We ran PBEsol + Landauer transport on the S-decorated Σ9 (114)[1-10] symmetric tilt grain boundary in bcc W (interstitial occupancy, solute areal density of 4.69×10¹⁴ cm⁻²) (remark: the same calculation in r2SCAN missed its lab check on pure metals' clean boundaries; the solute changed the boundary's structure; may not be converged) and found that its specific resistance added to the clean boundary's is 0.52 fΩ m², its specific resistance is 1.75 fΩ m², its mean electron reflection probability is 62.4 % and its Landauer conductance per area is 0.3570 ×10¹⁵ S/m².
When an O atom (bonded to 3 Ga; 3.30 Å from the defect) at an O vacancy holding two H (charge 0; as two H on metals; the missing O was bonded to 3 Ga; nearest metals Ga at 2.0 Å, Ga at 2.1 Å, Ga at 2.5 Å, Ga at 3.4 Å and In at 3.5 Å) in amorphous In-Ga oxide (In:Ga = 1:5) is calculated with r2SCAN (remark: not checked against measurements; a learned potential made the glass; with the core hole its sign may differ), the initial-state O 1s binding-energy shift (relative to its element's mean in the defect-free film) is 0.54 eV and the initial-state O 1s binding-energy shift (relative to the same atom without the defect) is -0.09 eV.
When a surface Ti atom (bonded to 5 O, and to O of the adsorbate; 1.6 Å below the adsorbate-free surface's top heavy atom) beside the adsorbed product of the step O-Ti(NMe2)3* + O3 → O-Ti(NMe2)2(NMeCH2-OOOH)* (earlier: Ti(NMe2)4 binds at O-H and loses NMe2 as HNMe2) on surface-hydroxylated anatase TiO2(001) (4.7 OH_t/nm²) (surface concentration Γ = 0.78 nm⁻²) is calculated with r2SCAN on r2SCAN+rVV10 geometries (remark: the real surface's full reconstruction is left out; the product may have lower forms; less sure, as electrons probably drifted into a level that the hole pulls down), the Bader charge of Ti (with the core hole, counting its charge) is 2.09 e.
When the reaction TiCl2* → TiCl* + Cl* (further dissociation; following TiCl4 → TiCl3* + Cl* and then TiCl3* → TiCl2* + Cl*; the grafted Ti is bonded to four Co of the surface) on pristine Co(0001) surface (surface cell area 0.84 nm²) is calculated with r2SCAN+rVV10 (remark: not checked against measurements), the reaction energy is 0.62 eV.